First-principles data

When MgCd2Hg2S5 (R3m) is calculated with PET-OMat-S (machine-learned potential), the bulk modulus B is 52 GPa.
When Sr₄H₅F₃ (P4̄3m) is calculated with DFT (r2SCAN), the bulk modulus B is 50 GPa.